Calculated properties

According to r²SCAN+rVV10, FrNpS2 (No. 194) has an avg. Bader charge (Fr) of 0.78 e, an avg. Bader charge (Np) of 1.89 e and an avg. Bader charge (S) of -1.34 e.